Computed values

At the rev-vdW-DF2 level, the reaction Mo(C2H5)F3* → MoF3* + C2H5* on Mo(110) (remark: this method puts whole depositions too far uphill) shows a reaction energy with each species adsorbed separately of -0.32 eV.
At the optB88-vdW//rev-vdW-DF2 level, RuF5* + Al* -> RuF4* + AlF* on Ru (0001) (remark: this method puts whole depositions too far uphill) shows a reaction energy with each species adsorbed separately of -2.08 eV.
At the rev-vdW-DF2//r2SCAN+rVV10 level, the reaction Cl* + SiH4 → H* + SiH3Cl on Si(100)-(2×1), with one Cl on each dimer atom (1.18 nm² cell) (remark: not checked against measurements) shows an overall energy change of reaction from isolated reactants to isolated products of 0.01 eV.
At the RPBE//rev-vdW-DF2 level, SiHCl3* → SiCl3* + H* on Co/Si-terminated CoSi(100) (remark: not checked against measurements; a pose with a barely broken bond is lower) shows a reaction energy with each species adsorbed separately of -0.65 eV.